DFT results

MgCo2S4 [Fd-3m] was studied in DFT-r2SCAN, where its enthalpy of formation equals -0.78 eV per atom.
Ho$_5$Ni$_3$Be [C2/m] was studied in DFT-r2SCAN (remark: 4f moments left out), where its net magnetic moment μ equals 0.05 μB per atom.
Within DFT-r2SCAN, La2AlNbO6 [P-1] is found to have a calculated E$_{gap}$ of 0.69 eV.
K$_4$SeBr$_2$ [R$\bar{3}$m] was studied in r2SCAN+rVV10, where its enthalpy of formation equals -1.62 eV per atom.
Ba3SiTeS4 [Pnma] was studied in the Bethe-Salpeter equation (on r2SCAN's bands), where its lowest singlet exciton binding energy from the Bethe–Salpeter equation equals 0.430 eV, its energy of the first non-dark singlet exciton relative to the lowest singlet equals 0.000 meV and its singlet–triplet energy gap ΔE$_{ST}$ equals 105.9 meV.
Within r2SCAN+rVV10, K$_2$CaSc$_2$S$_5$ [Cm] is found to have a mass density of 2.73 g/cm³ and an E$_{coh}$ per atom of 4.85 eV per atom.
CsFe$_2$F$_7$ [Pmc2$_1$] was studied in r2SCAN+U, where its enthalpy of formation equals -2.76 eV per atom.
Ba$_4$P$_2$O [Cmce] was studied in r2SCAN+rVV10, where its mass density equals 4.74 g/cm³, its formation energy ΔE$_{cp}$ relative to the most competing phases equals -14 meV/atom and its E$_{coh}$ per atom equals 4.41 eV per atom.